First-principles data

Crystal, Space group, Method, Shear modulus (Hill average) [GPa], Young's modulus (Hill average) [GPa], Highest zone-centre vibration of the computed cell [cm⁻¹], Energy of mixing from AuSn and AgSn in the P63/mmc structure [meV/atom], Poisson's ratio (Hill average), Longitudinal speed of sound in a polycrystal [km/s]
Sn4AuAg3, Cmce, SevenNet-l3i5 (machine-learned potential), 9.74, 27.80, 154.1, -7.633, 0.426, 2.959